With r²SCAN, we obtain for an extra Cl atom in amorphous W2C (in one cell, at the most stable site, with nearby atoms W 2.36, W 2.37, W 2.45, W 2.50 Å away) (remark: a most stable site has a host atom moved to another place, and a lower one may have been missed; a learned potential made the glass) a Bader charge QB of chlorine of -0.73 e, a Cl partial volume (approx.) of 23.8 Å³ and a greatest distance moved by a host atom (one of the carbon atoms) of 1.56 Å.